DD-r2SCAN gives S on O's site next to interstitial Cu in alpha-quartz SiO2 (P3221) (in its lowest form at each charge) (remark: not checked against measurements) a P$_{min}$ (q = +1, E$_{F}$ at VBM), lowest principal value of the elastic dipole tensor P$_{ij}$ (P > 0 for expansion) of 2.1 eV, a middle of the three eigenvalues of the elastic dipole P, charge state q = +1, Fermi level pinned at the VBM, P > 0 for expansion of 6.4 eV and a P$_{max}$(q = +1, E$_{F}$ = E$_{VBM}$), largest eigenvalue of the elastic dipole tensor (positive = expansion) of 11.1 eV.
G0W0@ωB97X-D3(BJ)//ωB97X-D3(BJ) gives gaseous Ta(OH)4 (name: tetrahydroxotantalum) (remark: not checked against measurements) an ionisation energy of occupied level 7, counted from the highest, degenerate levels grouped of 13.4 eV, an ionisation energy of occupied level 8, counted from the highest, degenerate levels grouped of 16.1 eV, an ionisation energy of occupied level 9, counted from the highest, degenerate levels grouped of 17.5 eV and an ionisation energy of occupied level 10, counted from the highest, degenerate levels grouped of 30.3 eV.
r2SCAN+rVV10//rev-vdW-DF2 predicts that the reaction Ti(CH3)Cl3(g) + 7/2 [AlH(CH3)2]2(g) → TiAl(s) + 3 Al(CH3)3(g) + 3 Al(CH3)2Cl(g) + 7/2 H2(g) (remark: this method missed its lab check, putting depositions too far uphill) has a ΔE$_{elec}$ of reaction of 1.86 eV, a Gibbs free energy of reaction at 200 °C and 1 bar partial pressure of each gas of -1.84 eV, a Gibbs free energy of reaction at 300 °C and 1 bar partial pressure of each gas of -2.55 eV and a Gibbs free energy of reaction at 400 °C and 1 bar partial pressure of each gas of -3.26 eV.
r2SCAN+rVV10 gives the reaction O-GaMe2* + H2O → O-GaMe(OH)* + CH4 (co-reactant's ligand exchange; following O-H* + GaMe3 → O-GaMe2* + CH4; the grafted Ga is bonded to one O and one OH of the surface) on hydroxylated m-HfO$_{2}$($\bar{1}$11) surface with 2.3 nm⁻² terminal and 2.3 nm⁻² bridging OH (1.31 nm² surface cell) (remark: not checked against measurements) a reactant adsorption energy (negative if bound) of -1.43 eV, a final-state energy with the by-product desorbed, referenced to the isolated reactants of -1.75 eV, an E(adsorbed products before desorption) − E(separated reactants) of -2.05 eV and a desorption energy E$_{des}$ of the gaseous product of 0.30 eV.
optB88-vdW on rev-vdW-DF2 geometries predicts that an ordered monolayer of the phosphonic acid C12H27O3P (R-PO(OH)2 → RPO3H* + ½ H2, R = dodecyl) on pristine Nb(110) (Γ = 3.72 molecules nm⁻², 2/cell) (remark: not checked against measurements; noisy by about 0.05 eV) has a bare-substrate work function of 4.71 eV.
HSE06 hybrid DFT gives a gallium vacancy near the interface of SiO$_{2}$ with the two polar faces of GaN (interface 1: Ga-polar GaN(0001) against SiO$_{2}$, site 3.3 Å into GaN with 4 N neighbours) (remark: one site in one model; a metastable level; a broken-symmetry spin state; this method missed its lab check) a Franck–Condon (vertical) charge transition level, +1 → 0, above the GaN valence band edge of 1.05 eV, an E$_{relax}$ after vertical transition (+1 → 0) of 0.53 eV and a total mass-weighted displacement, +1/0 of 5.1 amu^½ Å.
PBEsol ΔSCF on r2SCAN+rVV10 geometries gives a Hf atom (in C6H18HfN3; bonded to 3 N, and to Ge of the surface) of the adsorbed product of the step Ge-H* + Hf(NMe2)4 → Ge-Hf(NMe2)3* + HNMe2 on H/Ge(111) (1 ML, one H on each top Ge) (adsorbed at an areal density of 0.80/nm²) (remark: not checked against measurements; the product may have lower forms; less sure, as electrons probably drifted into a level that the hole pulls down; less sure for a transition metal in a compound) a Hf 4f7/2 binding energy shift relative to Hf bonded to 4 N in gas-phase Hf(NMe2)4 of 0.03 eV.
r2SCAN meta-GGA predicts that vacancy-mediated migration of Sn in TiN (titanium mononitride) (No. 225) (on the N sublattice, in a pair with one N vacancy) has a Bader charge on Sn at the saddle point of -0.77 e, a m_Sn at the TS of 0 Bohr magnetons, a saddle-point relaxation volume of 26.9 Å3, a minimum Sn-Ti distance at the transition state of 2.36 Å and a minimum Sn-N distance at the transition state of 2.43 Å.
HSE06 hybrid DFT gives Ag on Ti's site in tetragonal BaTiO3 (P4mm) (with the pure elements as reservoirs) (remark: the perfect host is probably unstable at 0 K; a hybrid suits this metal reservoir poorly; not checked against measurements) a ΔH$_{f}$ (E$_{F}$ = E$_{VBM}$ + E$_{g}$/2) of 10.22 eV, a stable charge state q at midgap E$_{F}$ of -3 e, a formation energy in the +1 charge state with the Fermi level at the valence band maximum of 11.85 eV, a formation energy in the 0 charge state with the Fermi level at the valence band maximum of 12.24 eV, a formation energy in the -1 charge state with the Fermi level at the valence band maximum of 12.68 eV and a formation energy in the -2 charge state with the Fermi level at the valence band maximum of 13.65 eV.
r2SCAN meta-GGA gives a Zn atom (bonded to 4 O; 2.48 Å from the defect) at interstitial H (charge +1; as a hydroxyl; nearest metals Zn at 2.5 Å, Ga at 2.5 Å, Zn at 2.6 Å, Zn at 2.9 Å and Zn at 3.1 Å) in amorphous Ga-Zn oxide (Ga:Zn = 1:2) (remark: not checked against measurements; a learned potential made the glass; without the cell's charged background, about 0.2 eV higher per unit of positive charge; with the core hole its sign may differ) an initial-state chemical shift of the Zn 1s binding energy from its mean in the defect-free film of 0.00 eV and an initial-state Zn 1s core-level binding energy shift relative to the same atom in the defect-free structure of 0.65 eV.
HSE06 hybrid DFT gives a Pt-for-Al substitution (PtAl) in AlN (aluminium nitride) (charge -1, spin 1, about Cs symmetry, nucleus: N with 3 Al at 1.84 to 1.85 Å and 1 Pt at 2.17 Å, 2.17 Å from the atom with the most spin) a p-projected spin magnetization within the atom's PAW sphere of 0.113 electrons.
ωB97M-V/SMD//B3LYP-D4 gives the Si-O bond-breaking step in wet etching of low-k SiCOH (modeled by the Si(CH$_{3}$)F$_{2}$-OSiH$_{3}$ cluster) by HF in water (associative attack at 1 molar etchant, with 3 more water molecules included explicitly) (remark: this method missed its lab check; the change with temperature is unreliable) an effective activation Gibbs energy at 80 °C (maximum rise above the lowest preceding minimum, reactants included) of 62.4 kJ/mol and a per-bond log10 TST rate (rate in s⁻¹) for 1 M etchant at T = 80 °C of 3.6.
r2SCAN+rVV10 predicts that Sn_2 on clean β-Si$_{3}$N$_{4}$(0001) (most stable structure located, not reacted with the substrate) (remark: this method missed its lab check; the surface is metastable, as it has a lower form) has an average adatom–adatom binding energy per atom of the cluster, isolated-adatom reference (positive = attractive) of 0.25 eV, an adatom detachment energy (one atom, final state an isolated adatom) of 0.50 eV and an average binding energy per atom of the supported cluster, free-atom reference (positive = bound) of 4.26 eV.
PBE0-D3(BJ)//ωB97X-D3(BJ) predicts that the reactant complex of the gas-phase addition Mo((CH3)3CN)2(N(CH3)2)2 + BH3 → MoH(BH2NC(CH3)3)((CH3)3CN)(N(CH3)2)2 (singlet) (remark: not checked against measurements) has a H − H(separated reactants) at 298 K of -175.8 kJ/mol.
G0W0@ωB97X-D3(BJ)//ωB97X-D3(BJ) gives gaseous Rh(hfac)(C2H4)2 (name: bis(ethylene)(hexafluoroacetylacetonato)rhodium) (remark: not checked against measurements) an ionisation energy of occupied level 31, counted from the highest, degenerate levels grouped of 23.7 eV, an ionisation energy of occupied level 32, counted from the highest, degenerate levels grouped of 24.6 eV, an ionisation energy of occupied level 33, counted from the highest, degenerate levels grouped of 24.6 eV, an ionisation energy of occupied level 34, counted from the highest, degenerate levels grouped of 25.5 eV, an ionisation energy of occupied level 35, counted from the highest, degenerate levels grouped of 32.6 eV and an ionisation energy of occupied level 36, counted from the highest, degenerate levels grouped of 38.3 eV.
transition-state theory on RPBE gives a single Ru adatom at a close-packed step of Ni(100) (remark: the same calculation in r2SCAN+rVV10 missed its lab check on barriers; the adatom is metastable, as it's lower once it enters or rearranges the surface; the prefactor is assumed, and may be tenfold off) a step-down rate per path via exchange with a step-edge atom at 25 °C of 12 s⁻¹, a step-down rate per path via exchange with a step-edge atom at 100 °C of 2300 s⁻¹, a step-down rate per path via exchange with a step-edge atom at 250 °C of 930000 s⁻¹ and a step-down rate per path via exchange with a step-edge atom at 400 °C of 2.6e+07 s⁻¹.